First-principles data

| formula | case | theory | remark | result |
|---|---|---|---|---|
| Ga dangling bond (backed by two As and one O) with added SH near the interface of Al2O3 on Ga-terminated GaAs(001) | 0.7 Å beneath interface 1 in GaAs, upper cation-terminated (001) GaAs–Al<sub>2</sub>O<sub>3</sub> interface | DFT-r2SCAN | one site in one model; the site was built around H, so may be tight; a lower structure may be missing; the passivant also bonds to other atoms; not checked against measurements | passivation reaction energy (negative if exothermic) exchanging atoms with orthorhombic S8 and H2 molecules (Fermi level at mid-gap of GaAs) -0.98 eV; passivation energy E<sub>pass</sub> (H<sub>2</sub>S in, 1/2 H<sub>2</sub> out, negative = exothermic) at midgap Fermi level of GaAs -0.70 eV |
| Ga dangling bond (backed by two As and one O) with added SH near the interface of Al2O3 on cation-terminated In0.5Ga0.5As(001) | 0.4 Å beneath interface 1 in In<sub>0.5</sub>Ga<sub>0.5</sub>As, upper cation-terminated (001) In<sub>0.5</sub>Ga<sub>0.5</sub>As–Al<sub>2</sub>O<sub>3</sub> interface | DFT-r2SCAN | one site in one model; the site was built around H, so may be tight; a lower structure may be missing; not checked against measurements | passivation reaction energy (negative if exothermic) exchanging atoms with orthorhombic S8 and H2 molecules (Fermi level at mid-gap of In0.5Ga0.5As) -1.24 eV; passivation energy E<sub>pass</sub> (H<sub>2</sub>S in, 1/2 H<sub>2</sub> out, negative = exothermic) at midgap Fermi level of In<sub>0.5</sub>Ga<sub>0.5</sub>As -0.96 eV |